PbBi2Te4 (space group I-4m2) was studied in GFN1-xTB (tight binding), where its lowest zone-center optical phonon frequency (negative if imaginary) equals -94.16 1/cm.